Computed values

| crystal | symmetry | method | mean electron mass [m_e] |
|---|---|---|---|
| C20H26N4 | P-1 | r2SCAN+rVV10 | 3.40 |
| Rb3Sr2NpSe6 (rubidium strontium neptunium selenide) | C2/m | r2SCAN+rVV10 | 3.70 |
| Cs3ScAs2 (cesium scandium arsenide) | Ibam | r2SCAN+rVV10 | 0.55 |
| KYC8O8 | P4/mcc | DFT (r2SCAN) | 1.40 |